{"formula": "C1 N5 Nb4 Ta2(100) surface", "sg": "C2/m", "case": "5.6 Å thick layer", "xc": "hybrid DFT (HSE06)", "remark": "doubtful: it includes the strain energy of another functional's geometry", "γ_surf [J m⁻²]": 2.71}
{"formula": "titanium germanide Ti3Ge", "sg": "Cmcm", "case": "(100) facet, 9.0 Å thick layer", "xc": "HSE12s", "remark": "doubtful: it includes the strain energy of another functional's geometry", "γ_surf [J m⁻²]": 2.54}
{"formula": "H1 K1 Na1 P1(11-20) surface", "sg": "P3m1", "case": "9.9 Å thick layer", "xc": "TM", "remark": "doubtful: it includes the strain energy of another functional's geometry", "γ_surf [J m⁻²]": 0.48}
{"formula": "AuInTe2", "sg": "P21", "case": "(100) surface, 20.5 Å film", "xc": "DFT (PBEsol)", "γ_surf [J m⁻²]": 0.10}
{"formula": "palladium selenide Pd3Se2", "sg": "Cmcm", "case": "(100) facet, 3.6 Å thick layer", "xc": "DFT (r2SCAN)", "γ_surf [J m⁻²]": 0.28}
{"formula": "Ti-Mn-Fe-Pt compound TiMnFePt", "sg": "F-43m", "case": "(110) facet, 6.4 Å thick layer", "xc": "optPBE-vdW", "remark": "doubtful: it includes the strain energy of another functional's geometry", "γ_surf [J m⁻²]": 2.04}
{"formula": "HfTaMn2", "sg": "P4/mmm", "case": "(110) surface, 4.3 Å film", "xc": "DFT (PBEsol)", "γ_surf [J m⁻²]": 2.57}
{"formula": "CuSnSbSe3", "sg": "P21/m", "case": "(110) surface, 10.7 Å film", "xc": "SCAN+rVV10", "remark": "doubtful: it includes the strain energy of another functional's geometry", "γ_surf [J m⁻²]": 0.29}